DFT results

Mg2Sc2Cu (I4/mmm) was studied in LDA, where its V/N equals 19 Å^3/atom.